DFT results

compound, space group, system, theory, result
calcium silver zinc fluoride CaAg2ZnF8, "C2/m, No. 12", "(010) face, 10.3 Å film", DFT-PBEsol, work function 7.08 eV
AgAlO2, P63/mmc, "Ge substituting for Ag, 1 in 8", vdW-DF3-opt2, calculated highest occupied to lowest unoccupied eigenvalue gap 0.000 eV